amorphous In-Ga mixed oxide with a molar In-to-Ga ratio of 1:1, O atom (bonded to 2 In and 2 Ga at 1.91 to 2.44 Å), defect-free, melt-quenched sample 6 by HSE06 on r2SCAN geometries (remark: such values missed their lab check; a learned potential made the glass; the sign means little, as η is near 1) -> C_Q(¹⁷O) -2.36 MHz
amorphous InGaZnO₄ quenched at 3 K/ps, O atom (bonded to 2 In and 1 Ga at 1.91 to 2.15 Å), defect-free, melt-quenched sample 6 by r²SCAN (remark: such values missed their lab check; a learned potential made the glass) -> C_Q(¹⁷O) 3.96 MHz, asymmetry parameter η of the electric field gradient tensor 0.69
amorphous Ga-Zn mixed oxide with a molar Ga-to-Zn ratio of 1:1, O atom (bonded to 2 Ga and 2 Zn at 1.92 to 2.14 Å) (the lower in coupling of 2 such), defect-free, melt-quenched sample 4 by HSE06 on r2SCAN geometries (remark: such values missed their lab check; a learned potential made the glass) -> C_Q(¹⁷O) 1.70 MHz
amorphous Ga-Zn mixed oxide with a molar Ga-to-Zn ratio of 2:1, O atom (bonded to 3 Ga; 2.57 Å from the defect) at interstitial H (charge -1; as H on metal; nearest metals Ga at 1.5 Å, Ga at 2.5 Å, Ga at 2.8 Å, Ga at 3.0 Å and Ga at 3.1 Å) by HSE06 on r2SCAN geometries (remark: such values missed their lab check; a learned potential made the glass; usually not the lowest form at this charge) -> C_Q(¹⁷O) 5.75 MHz
amorphous oxide with a metal composition of In:Ga:Zn = 1:2:1, O atom (bonded to 2 In, 1 Ga and 1 Zn; 2.50 Å from the defect) at interstitial H (charge +1; as a hydroxyl; nearest metals Ga at 2.4 Å, Ga at 2.8 Å, Ga at 2.8 Å, Zn at 2.8 Å and Ga at 2.9 Å) by HSE06 on r2SCAN geometries (remark: such values missed their lab check; a learned potential made the glass; includes a lasting rearrangement of the glass) -> C_Q(¹⁷O) 4.07 MHz
amorphous In-Zn mixed oxide with a molar In-to-Zn ratio of 1:2, O atom (bonded to 2 In and 2 Zn at 1.93 to 2.25 Å), defect-free, melt-quenched sample 3 by r²SCAN (remark: such values missed their lab check; a learned potential made the glass) -> C_Q(¹⁷O) -1.52 MHz, asymmetry parameter η of the electric field gradient tensor 0.84
amorphous oxide with a metal composition of In:Ga:Zn = 5:1:6, O atom (bonded to 3 In and 1 Zn at 2.06 to 2.35 Å), defect-free, melt-quenched sample 5 by r²SCAN (remark: such values missed their lab check; a learned potential made the glass) -> C_Q(¹⁷O) 3.14 MHz, asymmetry parameter η of the electric field gradient tensor 0.42
amorphous In-Ga mixed oxide with a molar In-to-Ga ratio of 1:5, O atom (of a hydroxyl; neighbours Ga at 1.95 Å (which has 5 O), In at 2.20 Å (6 O); H at 0.969 Å; 0.97 Å from the defect) at interstitial H (charge -1; as a hydroxyl; nearest metals Ga at 2.5 Å, In at 2.7 Å, Ga at 2.7 Å, Ga at 2.9 Å and Ga at 2.9 Å) by LAK on r2SCAN geometries (remark: such values missed their lab check; a learned potential made the glass; metals trap two of the electrons, and in HSE06 such forms are almost never as stable as charge +1; the sign means little, as η is near 1) -> C_Q(¹⁷O) 6.89 MHz, asymmetry parameter η of the electric field gradient tensor 0.98